r2SCAN molecular dynamics predicts that the recoil ejection of ZrF from the surface of originally bare monoclinic ZrO$_2$(-111) on which O has been replaced by 2 F at 0.8 per nm² (Zr at z$_{top}$ − 1.15 Å (z$_{top}$ = highest atom), ZrF kicked as one unit along the outward normal with its shared ligands, bonded to the surface via 5 Zr-O, 1 Zr-F and 1 F-Zr, A = 1.33 nm², T = 0 K, 21.11 eV recoil, single trajectory, fragment = kicked atoms + ligands that went with them − any that came off) (remark: may be off, as the trajectory didn't conserve energy well) has a kinetic energy of the departing fragment along the normal (at 105.12 fs) of 1.06 eV, a kinetic energy of the departing fragment along the normal (at 148.75 fs) of 0.52 eV, a kinetic energy of the departing fragment along the normal (at 211.45 fs) of 0.55 eV and a kinetic energy of the departing fragment along the normal (at 289.43 fs) of 0.38 eV.
r2SCAN molecular dynamics predicts that the recoil ejection of Cl from the surface of aminated monoclinic HfO2(001), with 3.8 bridging NH2 and 3.8 bridging OH per nm², then modified (added HCl: 5.7 per nm²) (kick along the outward normal to the Cl atom, which has no covalent bonds to the surface and lies 0.08 Å below the highest atom, 1.06 nm² cell at 0 K, one trajectory after a recoil of 1.248 eV, the departing fragment being the kicked atoms with any ligands that hung on them, less any that have broken away) (remark: may be off, as the trajectory didn't conserve energy well) has a kinetic energy of the departing fragment along the normal (at 20.8 fs) of 1.09 eV, a kinetic energy of the departing fragment along the normal (at 41.8 fs) of 0.79 eV, a kinetic energy of the departing fragment along the normal (at 70.3 fs) of 0.43 eV, a kinetic energy of the departing fragment along the normal (at 104.8 fs) of 0.49 eV, a kinetic energy of the departing fragment along the normal (at 136.3 fs) of 0.31 eV and a kinetic energy of the departing fragment along the normal (at 179.8 fs) of 0.28 eV.
r2SCAN molecular dynamics gives the recoil ejection of SiF2 from the surface of rearranged amorphous SiO$_2$ with OH, then modified by adding 2.8 HF per nm² (outward-normal kick to SiF$_2$ (2× Si-O surface bonds, Si at −3.09 Å relative to the highest atom), 1.45 nm² cell area, 0 K, one trajectory, 20.83 eV recoil, fragment comprising the kicked atoms and ligands that remained bound to them, less any that dissociated) (remark: a learned potential made the glass) a kinetic energy of the departing fragment along the normal (at 105.17 fs) of 0.07 eV.